First-principles data

YIn₂ (I4₁/amd) / r²SCAN / mean atomic volume 25.4 Å^3/atom
MnZr₃Se₈ (R3̄m) / r²SCAN+rVV10 / mean atomic volume 25.2 Å^3/atom
Mg₂Hg₃S₅ (I4̄m2) / r²SCAN+rVV10 / mean atomic volume 24.2 Å^3/atom
Y₂Ti₂Co₁₅ (R3̄m) / r²SCAN / mean atomic volume 13.0 Å^3/atom